{"compound": "Pt2MoO4", "space_group": "R-3m", "system": "spin-orbit: if heavy", "method": "the bands' velocities (r²SCAN, with PBEsol's spin-orbit correction)", "plasma energy in r2SCAN [eV]": 3.71}